First-principles data

Calculations on In2GaAlO6 in P-6m2 with r2SCAN+rVV10 yield an electron effective mass of 0.26 m_e.
With LAK, we obtain for MgCd2Zn2Se5 in I-4m2 (remark: doubtful: it includes the strain energy of another functional's geometry) a formation energy of -1.0 eV/atom.
Calculations on Mg2TaTi in No. 123 (keeping the TiTaIn2 lattice) with SCAN+rVV10 yield a density of states within about 0.2 eV of the Fermi level of 0.791 states/eV per atom, a mean Fermi velocity of 3.414 10⁵ m/s, a spin polarisation near the Fermi level of 2.51 % and a largest spin moment on one atom of 0.984 μB.
Calculations on Cs2GeCl6 in No. 225 with HISS yield a calculated band gap of 4.2 eV.
Calculations on ordered Cu2GeSe0.5S0.5Te2 in No. 8 with r²SCAN yield a density of 5.791 g/cm³, a mean distance to the nearest neighbour of 2.415 Å, a lattice constant a of 7.035 Å, a lattice constant b of 12.33 Å, a lattice constant c of 7.035 Å and a β of the conventional cell of 106.4 °.
Calculations on ordered RbAl0.25Ga0.75Si0.5Ge0.5 in No. 44 (ε_[001] = +1.6%, uniaxial) with PET-MAD-S 1.6+D3(BJ) (machine-learned potential) yield a lowest optical phonon at the zone centre (negative if imaginary) of 48.55 cm⁻¹.
With LDA, we obtain for L12 SnPd3 (biaxial ε∥ = +0.75%, (111) plane) an energy relative to the unstrained cell of 1.710 meV/atom and a mean in-plane stress, positive in tension of 2.357 GPa.
With HSE06+D3(BJ), we obtain for Hg2MgCl6 in No. 12 (remark: without LO-TO splitting) a highest zone-center phonon of 296 cm-1.
Calculations on RhIrMnTa in No. 47 with HSEsol (remark: doubtful: it relaxed to a cell whose proportions differ from the given one's by over 8%) yield a calculated band gap of 0.0 eV.
Calculations on Cd4RbP2As in No. 166 with BEEF-vdW yield an elastic constant C44 of 16.66 GPa, a Poisson's ratio (Hill average) of 0.266, a longitudinal speed of sound in a polycrystal of 3.481 km/s, a transverse speed of sound in a polycrystal of 1.964 km/s and an elastic Debye temperature of 215.9 K.
With HSE06, we obtain for NiAg3In2 in Pm (on the lattice of AuAg3In2) a density of states within about 0.2 eV of the Fermi level of 0.293 states/eV per atom.
With HISS, we obtain for SnPdAg in No. 26 (keeping the AgInSn lattice) (remark: doubtful: a control may not isolate what it is meant to, or may not be quite as described) a density of states within about 0.4 eV of the Fermi level of 0.346 states/eV per atom.
With MACE-MPA-0 (machine-learned potential), we obtain for Sn2MgFe3 in No. 191 a bulk modulus of 91 GPa.
Calculations on Al3Lu4N7 in No. 160 with r²SCAN yield an elastic Debye temperature of 547.8 K.
With PBEsol, we obtain for Zn3HgCd2S6 in No. 156 (biaxial ε∥ = +2%, (10-10) plane) a lowest optical phonon at the zone centre (negative if imaginary) of 24.82 cm⁻¹.
Calculations on ordered Ba2AuAs0.5P0.5 in No. 10 with TASK yield a calculated smallest direct gap of 1.426 eV.
With r²SCAN, we obtain for MoK2F5 in No. 123 (remark: not the ground state; doubtful) a hole mass (harmonic mean over directions) of 2.717 m_e.
Calculations on AgYAs in No. 194 with WC yield a density of states within about 0.2 eV of the Fermi level of 0.577 states/eV per atom.
With HSE06+D3(BJ), we obtain for InSbS3 in No. 12 a calculated band gap of 1.6 eV.
When unstrained MgSe (zincblende, F-43m) is measured, the band gap is 4.0 eV. Calculations on wurtzite MgSe in No. 186 ((11-20) biaxial strain, ε∥ = +3.6%, ε⊥ = 0) with HSE06 yield a calculated band gap of 3.3 eV.
Measurements on Zn2GeO4 (R-3) at ambient pressure find a band gap of 4.9 eV (300 K). Calculations on Zn2GeO4 in No. 122 (9 GPa) with HSE06 yield a calculated band gap of 4.1 eV.
With HSE06, we obtain for Cd2Sc in No. 191 a density of states within about 0.2 eV of the Fermi level of 0.620 states/eV per atom, a mean Fermi velocity of 5.899 10⁵ m/s, a shear modulus (Hill average) of 37.71 GPa, a Young's modulus (Hill average) of 95.07 GPa, an elastic constant C11 of 134.2 GPa and an elastic constant C12 of 44.27 GPa.
Calculations on Ga3Al2PAs4 in R3m with r²SCAN (remark: without LO-TO splitting) yield a highest zone-center phonon of 386 cm-1.
Calculations on CdCN2 in No. 166 with N12-SX yield a calculated band gap of 0.0 eV.
With r²SCAN, we obtain for Ru2LaSiP in No. 107 a resistivity at 300 K of 26 μΩ cm.
Calculations on BaCd2PtSi in I4mm with r²SCAN yield a volume of 24 Å³/atom.
Calculations on Li6NO5I in No. 216 with vdW-DF2 (remark: without LO-TO splitting) yield a highest zone-center phonon of 803 cm-1.
Calculations on SnIn2MgO6 in No. 146 (ε_[1-100] = +0.5%, uniaxial) with r²SCAN yield a lowest optical phonon at the zone centre (negative if imaginary) of 138.9 cm⁻¹, a mean electronic relative permittivity of 4.023 and a long-wavelength refractive index (mean over directions) of 2.006.
With r2SCAN+SOC, we obtain for Ga3Cu2 in No. 164 a formation energy of 0.0 eV/atom.
With LDA, we obtain for InZr2C in No. 160 a calculated band gap of 0.0 eV.
With PET-OMAD-S (machine-learned potential), we obtain for KRhSe2 in R3m (+1.5% biaxial strain in the (0001) plane) an energy relative to the unstrained cell of 3.511 meV/atom and a mean in-plane stress, positive in tension of 1.704 GPa.
With HSE06, we obtain for ordered Ta1.5Nb1.5C2 in No. 38 a volume of 12 Å³/atom.